Calculated properties

Within r²SCAN, CaPd₄P₃ (P4/mmm) is found to have a real permittivity ε′ at 633 nm of -1.8 and a dielectric loss factor ε″ at 633 nm wavelength of 8.6.